Crystal & System & Method & Remark & log10 of the relative uptake rate on Ru(0001) versus HfO2 at 150 °C & log10 of the relative uptake rate on Ru(0001) versus HfO2 at 250 °C \\
\hline
clean Ru(0001) vs. amorphous HfO2 with 6.7 OH/nm² & initial uptake of tetrakis(dimethylamido)hafnium after the inhibitor methoxytrimethylsilane (100 Pa; a layer with a one-molecule gap in each cell wherever it stays), P_prec = 10 Pa & transition-state theory on r2SCAN+rVV10 (no better than guessing on published processes) & this method missed its lab check on sticking probabilities; first steps on ideal surfaces, not a film's selectivity; one patch of a glass that a learned potential made; this approach missed its lab check on selectivity; uptake on HfO2 is rough; uptake on Ru(0001) is rough & 0.0 & 0.0 \\